| Formula | Theory | Remark | Migration energy of the Pd–vacancy pair on Ru sites [eV] |
|---|---|---|---|
| diffusion of palladium in bulk ruthenium | RPBE | the same calculation in r2SCAN missed its lab check | 2.19 |